First-principles data

* mcbirneyite (copper(II) orthovanadate), (1-10)-oriented surface: r²SCAN+U surface energy 0.60 J m⁻²